rev-vdW-DF2//r2SCAN+rVV10 gives SiMe3(NHSiMe3) adsorbed on bare wurtzite ZnO(10-10) (coverage 0.54 per nm², reacted: split into Si2C5H16N (on O and Zn) and CH3 (on Zn), 1 Si-C bond opened) (remark: not checked against measurements; other products may be lower) a reactive adsorption energy E$_{ads}$ vs. gas-phase adsorbate (more negative = stronger binding) of -2.30 eV.